When BeCdSe2 [Cm] (at 0.5 GPa) is calculated with DFT-r2SCAN (remark: without LO-TO splitting), the maximum zone-center phonon frequency (no LO-TO splitting) is 500 cm^-1. We ran DFT-HSE06 on WMo2Ta [P4/mmm] (on the lattice of WMo2Cr) and found that its average DOS within approximately ±0.2 eV of the Fermi level is 0.313 states/eV per atom and its avg. Fermi velocity v_F is 9.600 10⁵ m/s. As measured, GaP0.5As0.5 (alloy, F-43m) has a smallest direct gap of 2.04 eV (polycrystal, 1e+17 carriers per cm³, 300 K, electroreflectance). We ran TPSSh on CuPt-ordered Ga2PAs [R3m] (+0.5% biaxial strain in the (0001) plane) and found that its calculated minimum direct band gap is 1.695 eV. When Li2Ba2ZrS5 [C2/m] is calculated with DFT-r2SCAN, the effective mass of electrons is 0.58 mₑ. When Cd3AlB8 [P6/mmm] is calculated with DFT-r2SCAN, the average DOS within approximately ±0.4 eV of the Fermi level is 0.193 states/eV per atom. We ran MACE-MPA-0 (machine-learned potential) on Ti3HfZn4 [P4/mmm] (remark: without LO-TO splitting) and found that its maximum zone-center phonon frequency (no LO-TO splitting) is 227 cm^-1. We ran SOGGA on SrCu2SiS4 [I-42m] (+2.4% biaxial strain in the (001) plane) (remark: doubtful) and found that its ε_∞ (isotropic average) is 7.370 and its mean long-wavelength refractive index is 2.715. When Sr2ZnCd3Al2Si2 [C2] is calculated with DFT-HSE06, the average DOS within approximately ±0.2 eV of the Fermi level is 0.212 states/eV per atom.